DFT results

* amorphous InGaZnO4 of low density (5.53 g/cm³), O atom (bonded to 2 In and 2 Zn; 2.95 Å from the defect) at an O vacancy holding one H (charge -1; as H on metal; the missing O was bonded to 1 In and 2 Ga; nearest metals Ga at 1.6 Å, In at 2.3 Å, Ga at 2.6 Å, Zn at 3.5 Å and Ga at 3.5 Å): DFT-r2SCAN (remark: not checked against measurements; a learned potential made the glass; metals trap two of the electrons, and in HSE06 such forms are almost never as stable as charge +1; includes a lasting rearrangement of the glass; without the cell's charged background, about 0.2 eV higher per unit of positive charge; with the core hole its sign may differ) initial-state ΔBE(O 1s) vs. the O mean in the defect-free film -0.49 eV, initial-state contribution to the O 1s binding energy shift, referenced to the same atom with no defect present -0.02 eV